We ran B3LYP-D4/C-PCM on the first intermediate in the aqueous cleavage of the Hf-O bond of HfF3-OSi(OH)3 (a cluster model of a silicate of Hf) by H3PO4 (3 further explicit waters, etchant at 1 mol/L, a path on which the metal first binds the new group; at this point: with the bond whole and a new group other than water on the metal) and found that its Hf–O_LG distance (LG: leaving group) is 2.022 Å. We ran B3LYP-D4/C-PCM on the intermediate (INT) along the aqueous-phase pathway for Hf–O bond breaking by Cl⁻ in the Hf(OH)3-OHf(OH)3 cluster model of HfO2 (3 further explicit waters, etchant at 1 mol/L, a path on which the metal first binds the new group; at this point: with the bond whole and a new group other than water on the metal) and found that its Hf–O_LG distance (LG: leaving group) is 2.178 Å, its new-bond length d(Hf–Cl) is 2.586 Å and its angle subtended at the central atom by the added group and the leaving group is 86 deg. We ran B3LYP-D4/C-PCM on the third intermediate in the aqueous cleavage of the Hf-O bond of Hf(OH)3-OSi(OH)3 (a cluster model of a silicate of Hf) by HF2⁻ (3 further explicit waters, etchant at 1 mol/L, a path on which the metal first binds the new group; at this point: with the bond whole and a new group other than water on the metal) and found that its Hf–O_LG distance (LG: leaving group) is 2.362 Å. When the first intermediate in the aqueous cleavage of the Hf-O bond of Hf(OH)3-OSi(OH)3 (a cluster model of a silicate of Hf) by H3PO4 (3 further explicit waters, etchant at 1 mol/L, a path on which the metal first binds the new group; at this point: with the bond whole and a new group other than water on the metal) is calculated with B3LYP-D4/C-PCM, the Hf–O_LG distance (LG: leaving group) is 1.988 Å. We ran ωB97X-D3(BJ) on gas-phase silyl group transfer between Hf(CH3O)4 and Si2H6 producing Hf(CH3O)3(SiH3) and SiH3OCH3 and found that its bond length r(Hf–O) (reactant 1, reacting bond) is 1.93 Å, its Hf–O Mayer bond order in the first reactant (reacting bond) is 0.98, its atomic charge of Hf in the first reactant from Hirshfeld population analysis is 0.88 e, its Si-Si bond length (reacting bond, second reactant) is 2.33 Å, its Mayer bond index of the reacting Si–Si bond of the second reactant is 0.95 and its Hirshfeld charge q(Si) at the reaction centre of the second reactant is 0.2 e. When intermediate 1 in the scission of the Hf-O bond of HfO2 (cluster model Hf(OH)2F-OHf(OH)3) by H3PO4 in an aqueous medium (3 further explicit waters, etchant at 1 mol/L, a path on which the metal first binds the new group; at this point: with the bond whole and a new group other than water on the metal) is calculated with B3LYP-D4/C-PCM, the Hf–O_LG distance (LG: leaving group) is 2.138 Å.